First-principles data

| formula | functional | remark | result |
|---|---|---|---|
| F-43m InSb(100) on P21/c Ag2SiS3(001) | r2SCAN+rVV10 with HSE06 band edges | - | valence offset (film less substrate) 1.62 eV; conduction offset (film less substrate) -0.80 eV |
| Tl(0001)/ZrO2(110) (polar orthorhombic hafnia type) interface | r2SCAN+rVV10 | this method failed a lab check: a work of adhesion's change between two substrates | work of separation 0.74 J/m²; work of adhesion (at most twice the metal's surface energy) 0.74 J/m²; contact angle 54 degrees |